DFT results

crystal; symmetry; case; method; enthalpy relative to the Cmcm structure [meV/atom]
RbHS; R3m; under 3 GPa; PBEsol; 15.53